Calculated properties

low-density non-crystalline InGaZnO4 (mass density 5.24 g/cm³), Ga atom (neighbours O at 1.83, 1.83, 1.86 and 1.88 Å; nearest metal Ga at 2.97 Å; 3.51 Å from the defect) at interstitial H (charge +1; as a hydroxyl; nearest metals In at 2.6 Å, Zn at 2.6 Å, Ga at 2.7 Å, In at 2.8 Å and Zn at 2.8 Å) | r2SCAN ΔSCF (remark: not checked against measurements; a learned potential made the glass; without the cell's charged background, about 0.2 eV higher per unit of positive charge) | XPS chemical shift ΔE_b of the Ga 2p level relative to its mean in the defect-free film: 0.17 eV
β-Ga2O3, C_O-F_O complex, charge -1, on the O site with 4 Ga at 1.87 to 2.07 Å and the O site with 3 Ga at 1.84 to 1.94 Å, atom: Ga with 1 C at 1.93 Å, 4 O at 1.96 to 2.08 Å and 1 F at 2.36 Å, 1.9 Å from the defect | PBEsol ΔSCF on r2SCAN geometries (remark: such values missed their lab check, which had only other elements) | Ga 2p BE shift referenced to the same crystallographic site in the pristine host: -0.88 eV | Ga 2p core-level binding energy shift relative to the average over Ga sites in the perfect crystal: -0.95 eV